Q: What does r²SCAN+rVV10 give for HfO2:Al,Sc (antipolar Pbca, Al = 3.12% of cations, Sc = 3.12% of cations, compensating V_O = 1.56% of O sites) (no applied stress, one SQS realization with cell contents Hf30AlScO63) (remark: not checked against measurements)?
A: The pseudocubic lattice parameter, shortest axis is 4.988 angstrom, the second-longest pseudocubic lattice parameter is 5.030 angstrom and the longest pseudocubic lattice constant is 5.206 angstrom.

Task: estimate the r²SCAN+rVV10 result for tellurium-doped HfO2, orthorhombic, space group Pbcn (No. 60), 3.12% cation-site doping (no applied stress, one SQS realization with cell contents Hf31TeO64) (remark: not checked against measurements).
Answer: pseudocubic lattice parameter, shortest axis 4.915 angstrom, second-longest pseudocubic lattice parameter 5.211 angstrom and longest pseudocubic lattice constant 5.710 angstrom

Task: estimate the r2SCAN meta-GGA result for tetragonal (P42/nmc) ZrO2 co-doped with La on 6.25% and Gd on 6.25% of the cation sites, with compensating vacancies on 3.12% of the O sites (no applied stress, one SQS realization with cell contents Zr28La2Gd2O62) (remark: not checked against measurements).
Answer: pseudocubic lattice parameter, shortest axis 5.156 angstrom, second-longest pseudocubic lattice parameter 5.158 angstrom and longest pseudocubic lattice constant 5.219 angstrom

Q: What does DFT-LDA give for polar orthorhombic (Pca21) Hf0.5Zr0.5O2 with Ca on 3.12% of the cation sites and compensating vacancies on 1.56% of the O sites (clamped to the polar phase's (001) plane at 0% biaxial strain, in its own lowest orientation, one quasi-random Zr16Hf15CaO63 cell) (remark: not checked against measurements)?
A: The pseudocubic lattice parameter, shortest axis is 5.001 angstrom, the second-longest pseudocubic lattice parameter is 5.035 angstrom and the longest pseudocubic lattice constant is 5.199 angstrom.